According to LDA on r²SCAN geometries, the (111) CTB in cubic Ag (space group Fm$\bar{3}$m) (under 2% compressive biaxial strain in the plane) (remark: not checked against measurements) has a fault energy per unit area of 11.2 mJ/m². At the PBEsol on r²SCAN geometries level, the (0001) I1 intrinsic stacking fault in hexagonal Ti (space group P6$_{3}$/mmc) (under 2% compressive biaxial strain in the plane) (remark: not checked against measurements) shows a fault energy per unit area of 178 mJ/m².